First-principles data

monoclinic Sc₆CSe₅ (C2/m); DFT-r2SCAN; elastic constant C46: 8.1 GPa
tetragonal La₂Ni₄Si₃P (P4mm); DFT-r2SCAN; elastic constant C11: 240 GPa; elastic constant C12: 74.0 GPa; elastic constant C13: 86.6 GPa; elastic constant C33: 162 GPa; elastic constant C44: 87.3 GPa; elastic constant C66: 59.2 GPa
tetragonal Mg₂GeSe₄ (I4̄2m); r2SCAN+rVV10; elastic constant C11: 48.3 GPa; elastic constant C12: 19.5 GPa; elastic constant C13: 29.2 GPa; elastic constant C33: 36.0 GPa; elastic constant C44: 21.7 GPa; elastic constant C66: 12.8 GPa
orthorhombic chromium nickel phosphide (CrNiP) (Pnma); DFT-r2SCAN; elastic constant C11: 266 GPa; elastic constant C12: 116 GPa; elastic constant C13: 101 GPa; elastic constant C22: 276 GPa; elastic constant C23: 121 GPa; elastic constant C33: 337 GPa
NiAs-type TiAs; DFT-r2SCAN; elastic constant C11: 184 GPa; elastic constant C12: 68.0 GPa; elastic constant C13: 106 GPa; elastic constant C33: 217 GPa; elastic constant C44: 118 GPa
ScMgPtAg (F-43m); DFT-r2SCAN; elastic constant C11: 143 GPa; elastic constant C12: 94.0 GPa; elastic constant C44: 51.4 GPa
triclinic tantalum vanadium oxide (TaV₂O₆) (P1); r2SCAN+U; elastic constant C11: 281 GPa; elastic constant C12: 103 GPa; elastic constant C13: 108 GPa; elastic constant C22: 227 GPa; elastic constant C23: 108 GPa; elastic constant C33: 312 GPa
tetragonal ruthenium silicide (Ru₂Si) (I4/mmm); DFT-r2SCAN; elastic constant C11: 489 GPa; elastic constant C12: 181 GPa; elastic constant C13: 193 GPa; elastic constant C33: 479 GPa; elastic constant C44: 166 GPa; elastic constant C66: 156 GPa
monoclinic W₂Ru₃Ir₃ intermetallic (Pm); DFT-r2SCAN; elastic constant C46: -0.3 GPa
triclinic lanthanum tin oxide (La₃SnO) (P1̄); r2SCAN+rVV10; elastic constant C24: 11.8 GPa; elastic constant C25: -2.5 GPa; elastic constant C26: -0.2 GPa; elastic constant C34: 4.2 GPa; elastic constant C35: 2.6 GPa; elastic constant C36: -2.1 GPa
orthorhombic SrNi intermetallic (Cmcm); DFT-r2SCAN; elastic constant C11: 68.4 GPa; elastic constant C12: 29.2 GPa; elastic constant C13: 18.0 GPa; elastic constant C22: 31.0 GPa; elastic constant C23: 25.6 GPa; elastic constant C33: 87.0 GPa
orthorhombic Mg₃Ni₂In₇ intermetallic (Cmmm); DFT-r2SCAN; elastic constant C44: 0.2 GPa; elastic constant C55: 28.4 GPa; elastic constant C66: 1.0 GPa
orthorhombic Y₅Sc intermetallic (Amm2); DFT-r2SCAN; elastic constant C11: 82.5 GPa; elastic constant C12: 18.5 GPa; elastic constant C13: 18.6 GPa; elastic constant C22: 83.6 GPa; elastic constant C23: 30.6 GPa; elastic constant C33: 84.5 GPa
tetragonal iron ruthenium silicide (FeRuSi₂) (P4/mmm); DFT-r2SCAN; elastic constant C11: 487 GPa; elastic constant C12: 148 GPa; elastic constant C13: 144 GPa; elastic constant C33: 518 GPa; elastic constant C44: 77.1 GPa; elastic constant C66: 71.1 GPa
ZnSnP2O7 (P-1); DFT-r2SCAN; elastic constant C45: 0.1 GPa; elastic constant C46: 1.8 GPa; elastic constant C56: -4.8 GPa
triclinic SrCo₂(PO₄)₂ (P1̄); r2SCAN+U; elastic constant C44: 55.2 GPa; elastic constant C55: 43.6 GPa; elastic constant C66: 47.4 GPa; elastic constant C14: 11.0 GPa; elastic constant C15: 17.6 GPa; elastic constant C16: 3.9 GPa
beta-RuP₄ (P1̄); DFT-r2SCAN; elastic constant C11: 271 GPa; elastic constant C12: 101 GPa; elastic constant C13: 97.4 GPa; elastic constant C22: 276 GPa; elastic constant C23: 96.6 GPa; elastic constant C33: 275 GPa
orthorhombic C₁₂H₈N₂O₄Zn (Fdd2); r2SCAN+rVV10; elastic constant C44: 3.6 GPa; elastic constant C55: 22.5 GPa; elastic constant C66: 7.4 GPa
tetragonal tin oxide (SnO₂) (I4/m); DFT-r2SCAN; elastic constant C11: 118 GPa; elastic constant C12: 102 GPa; elastic constant C13: 70.3 GPa; elastic constant C33: 310 GPa; elastic constant C44: 63.2 GPa; elastic constant C66: 29.3 GPa
orthorhombic MnCu₃ intermetallic (Pmmn); DFT-r2SCAN; elastic constant C11: 264 GPa; elastic constant C12: 76.9 GPa; elastic constant C13: 80.1 GPa; elastic constant C22: 233 GPa; elastic constant C23: 108 GPa; elastic constant C33: 219 GPa
orthorhombic magnesium chromium iron boride (MgCrFe₂B₄) (Pmmm); DFT-r2SCAN; elastic constant C11: 332 GPa; elastic constant C12: 67.8 GPa; elastic constant C13: 69.5 GPa; elastic constant C22: 404 GPa; elastic constant C23: 83.5 GPa; elastic constant C33: 301 GPa
tetragonal strontium iron ruthenium oxide (Sr₃Fe₂RuO₉) (P4/mmm); r2SCAN+U; elastic constant C11: 319 GPa; elastic constant C12: 99.4 GPa; elastic constant C13: 102 GPa; elastic constant C33: 229 GPa; elastic constant C44: 92.3 GPa; elastic constant C66: 99.6 GPa
double perovskite Ca₂LuNbO₆; DFT-r2SCAN; elastic constant C11: 258 GPa; elastic constant C12: 118 GPa; elastic constant C13: 86.5 GPa; elastic constant C22: 297 GPa; elastic constant C23: 86.0 GPa; elastic constant C33: 283 GPa
triclinic magnesium niobium vanadium oxide (MgNb₄VO₁₂) (P1); r2SCAN+U; elastic constant C44: 63.9 GPa; elastic constant C55: 62.3 GPa; elastic constant C66: 42.5 GPa; elastic constant C14: 3.8 GPa; elastic constant C15: 5.1 GPa; elastic constant C16: 8.1 GPa